DFT results

Crystal  Case  Theory  Remark  Quadrupole coupling C_Q of ²H [MHz]  Field-gradient asymmetry η
InGaZnO₄ (amorphous, quench rate = 3 K/ps)  H atom (of a hydroxyl; nearest O at 1.021 and 1.49 Å; its O has In at 2.19 Å (which has 6 O), In at 2.21 Å (6 O), In at 2.26 Å (6 O)) at interstitial H (charge +1; as a hydroxyl; nearest metals Ga at 2.5 Å, Ga at 2.6 Å, In at 2.6 Å, In at 2.7 Å and In at 2.7 Å)  r2SCAN meta-GGA  such values missed their lab check, which had only other elements; a learned potential made the glass  0.145  0.08